{"compound": "FrNpF6", "space_group": "P-1", "method": "r²SCAN+U", "mean Bader atomic volume of francium [Å^3]": 40.4, "mean Bader atomic volume of neptunium [Å^3]": 15.1, "mean Bader atomic volume of fluorine [Å^3]": 17.6}
{"compound": "Ga2 Ni2 Zr1", "space_group": "P4/nmm", "method": "r2SCAN", "mean Bader atomic volume of zirconium [Å^3]": 14.8, "mean Bader atomic volume of nickel [Å^3]": 14.8, "mean Bader atomic volume of gallium [Å^3]": 14.6}
{"compound": "Al1 Ce1 Cu1", "space_group": "P-62m", "method": "r2SCAN", "mean Bader atomic volume of cerium [Å^3]": 21.8, "mean Bader atomic volume of copper [Å^3]": 21.2, "mean Bader atomic volume of aluminum [Å^3]": 17.5}
{"compound": "KCu(HSeO3)2Br", "space_group": "P2/c", "method": "r²SCAN+U", "mean Bader atomic volume of potassium [Å^3]": 20.0, "mean Bader atomic volume of copper [Å^3]": 10.3, "mean Bader atomic volume of hydrogen [Å^3]": 1.5, "mean Bader atomic volume of selenium [Å^3]": 15.4, "mean Bader atomic volume of bromine [Å^3]": 37.2, "mean Bader atomic volume of oxygen [Å^3]": 15.5}
{"compound": "Cu1 Sn1 Ti2", "space_group": "P4/mmm", "method": "r2SCAN", "mean Bader atomic volume of titanium [Å^3]": 12.4, "mean Bader atomic volume of copper [Å^3]": 17.6, "mean Bader atomic volume of tin [Å^3]": 24.2}
{"compound": "Rh2PtSn", "space_group": "P4/mmm", "method": "r2SCAN", "mean Bader atomic volume of rhodium [Å^3]": 15.2, "mean Bader atomic volume of platinum [Å^3]": 17.6, "mean Bader atomic volume of tin [Å^3]": 13.8}
{"compound": "YCu4Au", "space_group": "F-43m", "method": "r2SCAN", "mean Bader atomic volume of yttrium [Å^3]": 13.7, "mean Bader atomic volume of copper [Å^3]": 13.2, "mean Bader atomic volume of gold [Å^3]": 21.9}
{"compound": "Br1 Se1 Ta1", "space_group": "C2/m", "method": "r²SCAN+rVV10", "mean Bader atomic volume of tantalum [Å^3]": 14.3, "mean Bader atomic volume of selenium [Å^3]": 28.6, "mean Bader atomic volume of bromine [Å^3]": 27.4}
{"compound": "Au3 Hf1 Pd4", "space_group": "P4/mmm", "method": "r2SCAN", "mean Bader atomic volume of hafnium [Å^3]": 12.2, "mean Bader atomic volume of palladium [Å^3]": 16.1, "mean Bader atomic volume of gold [Å^3]": 18.1}
{"compound": "AgTi4Se8", "space_group": "R-3m", "method": "r2SCAN", "mean Bader atomic volume of silver [Å^3]": 20.1, "mean Bader atomic volume of titanium [Å^3]": 9.7, "mean Bader atomic volume of selenium [Å^3]": 30.7}
{"compound": "Al5 Mn3", "space_group": "I4/mmm", "method": "r2SCAN", "mean Bader atomic volume of manganese [Å^3]": 15.9, "mean Bader atomic volume of aluminum [Å^3]": 13.0}
{"compound": "Al2 O1 Y4", "space_group": "I4/mmm", "method": "r2SCAN", "mean Bader atomic volume of yttrium [Å^3]": 18.3, "mean Bader atomic volume of aluminum [Å^3]": 41.2, "mean Bader atomic volume of oxygen [Å^3]": 13.1}
{"compound": "Al3 Mg1 Zn1", "space_group": "P2_1/m", "method": "r2SCAN", "mean Bader atomic volume of magnesium [Å^3]": 6.9, "mean Bader atomic volume of zinc [Å^3]": 25.8, "mean Bader atomic volume of aluminum [Å^3]": 18.2}
{"compound": "B1 Ir1", "space_group": "P-6m2", "method": "r2SCAN", "mean Bader atomic volume of iridium [Å^3]": 15.2, "mean Bader atomic volume of boron [Å^3]": 6.4}
{"compound": "Cu1 Ga3 Ge2 Mg3", "space_group": "P-62m", "method": "r2SCAN", "mean Bader atomic volume of magnesium [Å^3]": 6.5, "mean Bader atomic volume of copper [Å^3]": 19.2, "mean Bader atomic volume of gallium [Å^3]": 19.2, "mean Bader atomic volume of germanium [Å^3]": 30.1}
{"compound": "Ca3Al2N4", "space_group": "P21/c", "method": "r2SCAN", "mean Bader atomic volume of calcium [Å^3]": 12.8, "mean Bader atomic volume of aluminum [Å^3]": 3.9, "mean Bader atomic volume of nitrogen [Å^3]": 18.9}